DFT results

α-cristobalite SiO2(101) with 4.9 single silanols per nm², C atom (in C6H18HfN3; bonded to 2 H, N and C; one of 2 alike) of the adsorbed product of the step O-Hf(NEtMe)3* + NH3 → O-Hf(NH2)(NEtMe)2* + HNEtMe (earlier: Hf(NEtMe)4 binds at O-H and loses NEtMe as HNEtMe), coverage 0.61 per nm²
functional: HSE06 ΔSCF on r2SCAN+rVV10 geometries
remark: its lab check passed, but had no case like this; the product may have lower forms
C 1s core-electron binding energy (CEBE) from the adsorbate-free substrate's vacuum level on a scale anchored to one measured line: 290.69 eV